Calculated properties

## Bi2CuScS5 (space group Cmc21)
r2SCAN results
frequency ω of the strongest infrared-active mode: 198 cm⁻¹
maximum IR mode intensity: 1641 km/mol
ΣI_IR: 4645 km/mol
maximum polar-mode LO frequency ωLO: 335 cm⁻¹

## AlInZn₃Se₆ (space group R3, no. 146), free carriers (electrons)
HSE06 with spin–orbit coupling results
peak thermoelectric power factor per relaxation time at 300 K: 1.7 ×10¹⁰ W/(m K² s)
peak thermoelectric power factor per relaxation time at 600 K: 4.5 ×10¹⁰ W/(m K² s)
peak thermoelectric power factor per relaxation time at 900 K: 8.0 ×10¹⁰ W/(m K² s)

## SnZnSbAs (space group Cc, no. 9)
HSE06 with spin–orbit coupling results
intrinsic Seebeck coefficient at 300 K with DOS scattering: -755 uV/K
intrinsic Seebeck coefficient at 600 K with DOS scattering: -378 uV/K
intrinsic Seebeck coefficient at 900 K with DOS scattering: -253 uV/K

## CrBiTeO₆ (space group P3̄1c, no. 163), 600 K
r²SCAN+U results
median mean free path of heat-carrying phonons: 8.3 nm
median group velocity vg of the heat carriers: 2.4 km/s
median lifetime of the phonons responsible for heat conduction: 4.4 ps

## Re₂BiO₆ (space group C2/c, no. 15)
HSE06 with spin–orbit coupling results
undoped conductivity σ divided by scattering time τ at 300 K: 92 ×10¹⁸ per Ω m s
undoped conductivity σ divided by scattering time τ at 600 K: 89 ×10¹⁸ per Ω m s
undoped conductivity σ divided by scattering time τ at 900 K: 86 ×10¹⁸ per Ω m s

## KCeS2 (space group R-3m)
r²SCAN+rVV10 results
magnetization M: 0.25 μB per atom

## Ag₂AsOF₅ (space group Imm2, no. 44)
r2SCAN results
NLO coefficient d_powder: 0.88 pm/V
maximum SHG coefficient d for parallel pump and harmonic polarizations: 1.95 pm/V
Miller's delta: 0.339 pm/V

## SnP₂O₇ (space group P1̄, no. 2), p-type conduction
r²SCAN with spin–orbit coupling results
remark: The holes are so heavy that they may hop rather than move in bands, which the calculation assumes
absolute Seebeck coefficient S(T = 300 K) at doping level N = 1e+18 cm⁻³: 739 uV/K
absolute Seebeck coefficient S(T = 300 K) at doping level N = 1e+19 cm⁻³: 541 uV/K
absolute Seebeck coefficient S(T = 300 K) at doping level N = 1e+20 cm⁻³: 345 uV/K
absolute Seebeck coefficient S(T = 300 K) at doping level N = 1e+21 cm⁻³: 164 uV/K

## Ni₄TiHf₂Sb₄ (space group I4̄2m, no. 121)
r2SCAN results
average energy of the polar longitudinal-optic modes: 31 meV

## zinc-blende GaAs (space group F4̄3m, no. 216)
r2SCAN results
remark: signs depend on the cell's orientation
electro-optic tensor element r41: -2.31 pm/V

## BeCN₂ (space group Cm, no. 8)
r²SCAN+rVV10 and r²SCAN results
average energy of the polar longitudinal-optic modes: 127 meV

## Na2ZnSi3O8 (space group P21)
r2SCAN results
maximum thickness-shear electromechanical coupling coefficient k²: 0.5 %
highest transverse thin-film piezoelectric coefficient e31,f: 0.14 C m⁻²
highest figure of merit for piezoelectric energy harvesting: 0.31 GPa

## D019 Ir₃Mo, 300 K
r2SCAN results
third-order force as a percentage of the second-order force for classical thermal displacements: 13
percentage contribution of four-phonon processes to the scattering of heat-carrying phonons: 13
coherences' conductivity κC as a percentage of total lattice thermal conductivity: 1

## Ti3GeO8 (space group C222), electrons
HSE06 with spin–orbit coupling results
absolute Seebeck coefficient S(T = 300 K) at doping level N = 1e+18 cm⁻³: -562 uV/K
absolute Seebeck coefficient S(T = 300 K) at doping level N = 1e+19 cm⁻³: -366 uV/K
absolute Seebeck coefficient S(T = 300 K) at doping level N = 1e+20 cm⁻³: -182 uV/K
absolute Seebeck coefficient S(T = 300 K) at doping level N = 1e+21 cm⁻³: -44 uV/K

## Na2Pt(OH)6 (space group P-3)
r²SCAN+rVV10 results
cohesive energy with SOC: 3.83 eV/atom

## K₂ZrI₆O₁₈ (space group R3̄, no. 148), free carriers (electrons)
r²SCAN with spin–orbit coupling results
peak thermoelectric power factor per relaxation time at 300 K: 9.7 ×10¹⁰ W/(m K² s)
peak thermoelectric power factor per relaxation time at 600 K: 12 ×10¹⁰ W/(m K² s)
peak thermoelectric power factor per relaxation time at 900 K: 13 ×10¹⁰ W/(m K² s)

## GeAsP (space group C2, no. 5), 600 K
r²SCAN+rVV10 results
median mean free path of heat-carrying phonons: 110 nm
median group velocity vg of the heat carriers: 2.8 km/s
median lifetime of the phonons responsible for heat conduction: 37 ps

## TiTl₂O₃ (space group Pnma, no. 62)
r2SCAN results
average energy of the polar longitudinal-optic modes: 46 meV

## BaSb₂F₁₂ (space group P1̄, no. 2)
r²SCAN+rVV10 results
max. EO coefficient rij: 0.00 pm/V
largest EO figure of merit n³r: 0.00 pm/V
maximum electro-optic figure of merit n³r/ε (ε along the field): 0.00 pm/V

## InAuPtPd (space group Pmmm, no. 47)
r2SCAN results
unscreened plasma energy ħω_pl: 3.8 eV
rms Fermi velocity √⟨v_F²⟩: 0.79 ×10⁶ m/s
total density of states at EF (spin up + spin down): 0.15 per eV per atom
λep: 0.13
λtr: 0.14
λtr-weighted median phonon energy: 10 meV

## Ba₂OSe (space group P4/nmm, no. 129), free carriers (electrons)
r²SCAN with spin–orbit coupling results
peak thermoelectric power factor per relaxation time at 300 K: 3.3 ×10¹⁰ W/(m K² s)
peak thermoelectric power factor per relaxation time at 600 K: 9.0 ×10¹⁰ W/(m K² s)
peak thermoelectric power factor per relaxation time at 900 K: 15 ×10¹⁰ W/(m K² s)

## stannite SnCdAg₂Se₄, p-type conduction
r²SCAN with spin–orbit coupling results
remark: The undoped crystal's own electrons and holes change the coefficient by 10 μV/K or more up to 10¹⁸ per cm³ at 300 K, up to 10¹⁹ at 600 K and up to 10²⁰ at 900 K, and the second set's often at heavier doping and lower temperature too. Those values, of which some even have their sign reversed, hang on the gap, and on giving electrons and holes the same relaxation time. r2SCAN usually makes a gap too narrow. HSE06 gives these bands a gap of 0.65 eV
absolute Seebeck coefficient S(T = 300 K) at doping level N = 1e+18 cm⁻³: 274 uV/K
absolute Seebeck coefficient S(T = 300 K) at doping level N = 1e+19 cm⁻³: 302 uV/K
absolute Seebeck coefficient S(T = 300 K) at doping level N = 1e+20 cm⁻³: 154 uV/K
absolute Seebeck coefficient S(T = 300 K) at doping level N = 1e+21 cm⁻³: 63 uV/K

## VScO₄ (space group Cmcm, no. 63), 300 K
r2SCAN results
a-axis lattice thermal conductivity: 13 W/m·K
κL,b: 7.3 W/m·K
lattice thermal conductivity κl in the c direction: 11 W/m·K

## Rh₂LaP₂ (space group P4/nmm, no. 129)
r2SCAN results
max. phonon frequency: 383 cm⁻¹
average phonon frequency ⟨ω⟩: 196 cm⁻¹
first-moment Debye temperature: 376 K
width of the widest forbidden frequency range between phonon bands: 18 cm⁻¹
zero-point energy: 36.5 meV per atom
cV(298 K): 0.281 kJ/(kg K)